rev-vdW-DF2 predicts that trigonal In2NP (P-3m1) has a volume per atom of 17 Å^3/atom.